Calculated properties

ordered Hf$_{0.25}$Zr$_{0.75}$ (Pmm2), neutral Zr$_\text{Hf}$, Hf-rich limit, 32-atom supercell by r2SCAN -> formation enthalpy -0.01 eV
PbCaZnS$_3$ (Cmcm) by r2SCAN -> formation enthalpy -1.28 eV atom⁻¹
Ir$_2$Ni (001) surface (I4/mmm), film 5.4 angstroms in thickness by PBEsol -> surface formation energy 3.31 J m⁻²
WN$_2$ (P6$_4$22) by r2SCAN+D3(BJ) -> formation enthalpy -0.28 eV atom⁻¹